## H:Si0.5Ge0.5(100)-2×1 with both atoms of every dimer singly H-terminated, band of the antisymmetric C-H stretch of CH2 bonded to C and N (one mode per cell) at the reacting site after the step Si-H* + Hf(NEtMe)4 → Si-Hf(NEtMe)3* + HNEtMe, 1.2 nm² cell
DFT-PBEsol results
remark: one random arrangement of the alloy; the product may have lower forms
vibrational frequency in the harmonic approximation: 2867 cm⁻¹

## β-Si3N4(10-10) with 4.5 NH2/nm² and 4.5 NH/nm², band of the symmetric C-H stretch of CH3 bonded to N (the lower in wavenumber of 2 such; one mode per cell) at the reacting site after the step N-H* + Hf(NMe2)4 → N-Hf(NMe2)3* + HNMe2, 1.3 nm² cell
r²SCAN+rVV10 results
remark: such values missed their lab check in r2SCAN+rVV10; the product may have lower forms
vibrational frequency in the harmonic approximation: 2866 cm⁻¹
Morse estimate of the anharmonic vibrational wave number: 2738 cm⁻¹
harmonic frequency ω of the deuterated analog (D for H): 2062 cm⁻¹

## Ir(111) (clean), band of the skeletal bend at N bonded to two C and two Ir (mixed with the skeletal bend at Ir bonded to 9 Ir and N; antisymmetric Ir-N stretch of N bonded to two C and two Ir; the 2nd highest in wavenumber of 3 such; one mode per cell) at the reacting site after the step Hf(NMe2)4 → Hf(NMe2)3* + NMe2*, 1.0 nm² cell
r²SCAN+rVV10 results
remark: such values missed their lab check in r2SCAN+rVV10; the product may have lower forms
vibrational frequency in the harmonic approximation: 427 cm⁻¹
harmonic frequency ω of the deuterated analog (D for H): 374 cm⁻¹

## amorphous InGaZnO4 with 6.9 OH per nm², band of the bend of OH bonded to Al and In (one mode per cell) at the reacting site before the step O-H* + O-AlMe2* → (O)2AlMe* + CH4 (earlier: AlMe3 monomer binds at O-H and loses Me as CH4), 1.2 nm² cell
DFT-PBEsol results
remark: such values missed their lab check in r2SCAN+rVV10; one small patch, and a learned potential made the glass
vibrational frequency in the harmonic approximation: 784 cm⁻¹

## α-cristobalite SiO2(101) with 4.9 single silanols per nm², band of the bend of CH bonded to two C and Ru (mixed with the C-C stretch of CH bonded to two C and Ru; wag of CH2 bonded to two C; the highest in wavenumber of 8 such; 2 modes per cell) at the reacting site after the step Ru(chd)(CO)3 → Ru(chd)(CO)2* + CO (chd = 1,3-cyclohexadiene), 1.6 nm² cell
DFT-PBEsol results
remark: such values missed their lab check in r2SCAN+rVV10; the product may have lower forms
ω_harm (intensity-weighted mean): 1372 cm⁻¹

## Ru(0001) (clean), band of the antisymmetric Ru-N stretch of N bonded to C and three Ru (2 modes per cell) at the reacting site after the step NMe2* → NMe* + CH3* (earlier: NMe2 is adsorbed alone), 1.0 nm² cell
r²SCAN+rVV10 results
remark: such values missed their lab check in r2SCAN+rVV10; the product may have lower forms
ω_harm (intensity-weighted mean): 480 cm⁻¹
harmonic frequency ω of the deuterated analog (D for H): 461 cm⁻¹

## molybdenite (MoS2) in P63/mmc, hexagonal, Re_{Mo}–H_{i} pair, 2H polytype, at the measured lattice, charge 0, Cs symmetry, local vibrational mode: the highest of 3, mainly a stretch of S-H
DFT-HSE06 results
vibrational frequency in the harmonic approximation: 2302 cm⁻¹

## bare GaN(10-10), band of the Mo-O stretch of O bonded to Ga and Mo (one mode per cell) at the reacting site after the step MoO2Cl2 → MoO2Cl* + Cl*, 1.0 nm² cell
DFT-PBEsol results
remark: the product may have lower forms
vibrational frequency in the harmonic approximation: 792 cm⁻¹

## 4H-SiC in P63mc, hexagonal, Cl_{C}–P_{Si} pair, 4H polytype, charge 0, Cs symmetry, local vibrational mode: the 3rd highest of 3, mostly of atoms other than the defect's P, in a phonon gap
DFT-r2SCAN results
remark: its lab check passed, but had no case like this
vibrational frequency in the harmonic approximation: 669 cm⁻¹

## clean Si0.25Ge0.75(001)(2×1), band of the Si-H stretch of SiH bonded to two Ge and Si (one mode per cell) at the reacting site after the step PH3(g) → PH2* + H* (at the two atoms of one dimer (bare Si and bare Si)), 2.5 nm² cell
rev-vdW-DF2 results
remark: the product may have lower forms
vibrational frequency in the harmonic approximation: 2078 cm⁻¹

## otherwise hydrogen-saturated 2×1 silicon (001) surface, band of the antisymmetric Si-H stretch of SiH3 bonded to Si (2 modes per cell) at the reacting site after the step SiH3CH3(g) → SiH3* + CH3* (at the two atoms of one dimer (bare Si and bare Si)), 2.4 nm² cell
r²SCAN+rVV10 results
remark: the product may have lower forms
ω_harm (intensity-weighted mean): 2206 cm⁻¹
Morse estimate of the anharmonic vibrational wave number: 2129 cm⁻¹
harmonic frequency ω of the deuterated analog (D for H): 1593 cm⁻¹

## hydroxylated α-Al2O3(0001) surface with 15.3 bridging OH groups per nm², band of the bend of OH bonded to two Al (the higher in wavenumber of 2 such; 5 modes per cell) at the reacting site before the step O-H* + Ru(EtCp)2 → O-Ru(EtCp)* + EtCpH, 1.4 nm² cell
rev-vdW-DF2 results
remark: such values missed their lab check in r2SCAN+rVV10
ω_harm (intensity-weighted mean): 917 cm⁻¹

## Mo(110) (clean), band of the bend of SiH bonded to three Mo (the higher in wavenumber of 2 such; one mode per cell) at the reacting site after the step SiH3(NiPr2) → SiH3* + NiPr2*, 1.1 nm² cell
rev-vdW-DF2 results
remark: such values missed their lab check in r2SCAN+rVV10; the product may have lower forms
vibrational frequency in the harmonic approximation: 630 cm⁻¹

## bare rutile SnO2(110), band of the antisymmetric Sn-O stretch of O bonded to Hf and three Sn (the higher in wavenumber of 2 such; one mode per cell) at the reacting site after the step HfCl4 → HfCl3* + Cl*, 1.3 nm² cell
rev-vdW-DF2 results
remark: such values missed their lab check in r2SCAN+rVV10; the product may have lower forms; less sure, as it couples to atoms that were held
vibrational frequency in the harmonic approximation: 594 cm⁻¹

## hydroxyl-terminated monoclinic HfO2(-111) with 2.3 terminal and 2.3 bridged OH per nm², band of the bend of OH bonded to two Hf (the higher in wavenumber of 2 such; one mode per cell) at the reacting site before the step O-H* + AlEt3 → O-AlEt2* + C2H6, 1.3 nm² cell
rev-vdW-DF2 results
remark: such values missed their lab check in r2SCAN+rVV10
vibrational frequency in the harmonic approximation: 1079 cm⁻¹

## cubic diamond (C), Sn_{C}–C_{i} pair, charge +1, Cs symmetry, local vibrational mode: the highest of 4 found about its light atoms
DFT-r2SCAN results
remark: the defect has a further local mode, which wasn't calculated
vibrational frequency in the harmonic approximation: 1970 cm⁻¹
harmonic wavenumber ν̃ with the defect's carbon-12 atom replaced by carbon-13: 1924 cm⁻¹

## Ge, C_{Ge}–O_{i} pair, at the measured lattice, charge 0, Cs symmetry, local vibrational mode: the 5th highest of 5
DFT-r2SCAN results
vibrational frequency in the harmonic approximation: 419 cm⁻¹
harmonic LVM frequency with the defect's ¹⁶O replaced by ¹⁸O: 407 cm⁻¹

## zinc-blende GaAs in F-43m, Si on As's site next to Te on As's site, charge 0, Cs symmetry, local vibrational mode: the highest of 3
RPBE at r²SCAN's lattice results
harmonic mode frequency ω (64-site supercell, Brillouin zone sampled at one point): 411 cm⁻¹

## A-La2O3, Zr_{La}–H_{i} pair, charge 0, C1 but nearly Cs symmetry, local vibrational mode: the 3rd highest of 5
RPBE at r²SCAN's lattice results
remark: the structure may be metastable in r2SCAN
harmonic mode frequency ω (70-site supercell, Brillouin zone sampled at one point): 781 cm⁻¹

## Al1 As1, Be_{Al}–H_{i} pair, charge 0, C3v symmetry, local vibrational mode: the 5th highest of 5, in a phonon gap
DFT-r2SCAN results
remark: its lab check passed, but had no case like this
vibrational frequency in the harmonic approximation: 296 cm⁻¹

## bixbyite In2O3, Mg_{In}–Si_{In} pair, charge 0, C1 symmetry, local vibrational mode: the 4th highest of 6 found about its light atoms, mainly a stretch of O-Si
DFT-r2SCAN results
remark: its lab check passed, but had no case like this; the structure may be metastable in r2SCAN; further local modes may be missing
vibrational frequency in the harmonic approximation: 705 cm⁻¹
harmonic wavenumber for ²⁸Si → ³⁰Si isotopic substitution at the Si atom of the defect: 700 cm⁻¹
harmonic vibrational frequency with ¹⁸O substituted for ¹⁶O at an O site 1.70 Å from the defect Si atom: 691 cm⁻¹

## beta-Ga2O3, Li_{Ga}–Si_{Ga} pair, charge -1, at a 4-fold site of Ga and a 6-fold site of Ga, C1 symmetry, local vibrational mode: the highest of 4, mainly a stretch of O-Si
HSE06 at r²SCAN's lattice results
remark: its lab check passed, but had no case like this
vibrational frequency in the harmonic approximation: 986 cm⁻¹

## pristine anatase TiO2(101) surface, band of the Mo-O stretch of O bonded to Mo and Ti (one mode per cell) at the reacting site after the step MoO2Cl2 → MoO2Cl* + Cl*, 1.2 nm² cell
DFT-PBEsol results
remark: such values missed their lab check in r2SCAN+rVV10; the product may have lower forms
vibrational frequency in the harmonic approximation: 864 cm⁻¹

## wurtzite ZnO in P63mc, N on O's site next to a vacancy of Zn, charge +1, C1 symmetry, local vibrational mode: the 2nd highest of 3, in a phonon gap
RPBE at r²SCAN's lattice results
remark: its lab check passed, but had no case like this; the defect's name may not fit its relaxed structure
vibrational frequency in the harmonic approximation: 358 cm⁻¹

## zinc-blende ZnS(110), with one H2S for each top Zn, a third of them split into SH and H, band of the S-H stretch of weakly hydrogen-bonded SH2 bonded to Zn (the highest in wavenumber of 3 such; one mode per cell) at the reacting site before the step S-H* + SiMe3(NMe2) → S-SiMe3* + HNMe2, 1.2 nm² cell
DFT-PBEsol results
vibrational frequency in the harmonic approximation: 2245 cm⁻¹

## cubic BAs, C_{As}–C_{As} pair, charge 0, Cs symmetry, local vibrational mode: the 3rd highest of 12 found about its light atoms
PBEsol at r²SCAN's lattice results
remark: the structure may be metastable in r2SCAN; further local modes may be missing
harmonic mode frequency ω (64-site supercell, Brillouin zone sampled at one point): 905 cm⁻¹